Simulation summary

- SiGe (F-43m), recoiling Ge atom, bonded to 4 Si, 144-atom cell at 0 K, kicked along [-0.2 -1 -0.57], 29° from pointing at a bonded neighbour, on a line that passes 1.2 Å from the Si atom 2.1 Å ahead, one trajectory after a recoil of 22.6 eV: r2SCAN molecular dynamics kinetic energy of the struck atom (at 58.34 fs) 3.12 eV, kinetic energy of the struck atom (at 88.66 fs) 0.96 eV, kinetic energy of the struck atom (at 133.68 fs) 0.08 eV, kinetic energy of the struck atom (at 198.27 fs) 0.31 eV, kinetic energy of the struck atom (at 295.5 fs) 2.07 eV, kinetic energy of the struck atom (at 444.08 fs) 0.40 eV